- Tl4RuO4 [C2/m]: rSCAN (remark: doubtful: it includes the strain energy of another functional's geometry) formation energy -0.8 eV per atom